First-principles data

Crystal & Symmetry & Functional & Electronic DOS in a window of about ±0.4 eV centered on the Fermi energy [states/eV per atom] \\
\hline
Cu$_{2}$NiSn & No. 129 & DFT (r2SCAN) & 0.428 \\